Computed values

The Mössbauer signal from 119Sn nuclei in Sn₂Pd₉Hf (#123) was studied in DFT (r2SCAN), where its isomer shift against CaSnO3 or SnO2 (Sn) equals 1.72 mm/s, its quadrupole splitting (Sn) equals -0.04 mm/s, its field gradient Vzz (Sn) equals 0.51 ×10²¹ V/m² and its field gradient's asymmetry (Sn) equals 0.00. Within DFT (r2SCAN), the Mössbauer signal from 119Sn nuclei in SnSr₂O₄ (#55) is found to have an isomer shift against CaSnO3 or SnO2 (Sn) of 0.32 mm/s, a quadrupole splitting (Sn) of 1.42 mm/s, a field gradient Vzz (Sn) of -15.9 ×10²¹ V/m² and a field gradient's asymmetry (Sn) of 0.68.